compound, space group, system, theory, remark, result
Al, "Fm-3m, cubic", "random substitution of aluminum by zinc, 12.0 per 100 lattice sites", r2SCAN on PBEsol geometries, -, approximate Al share of the projected DOS at the Fermi level 79 %; approximate Zn share of the projected DOS at the Fermi level 21 %
Mo, "Im-3m, cubic", "random substitution of molybdenum by fluorine, 3.0 per 100 lattice sites", r2SCAN on PBEsol geometries, many defects may have changed form on relaxing, approximate Mo share of the projected DOS at the Fermi level 99 %; approximate F share of the projected DOS at the Fermi level 1 %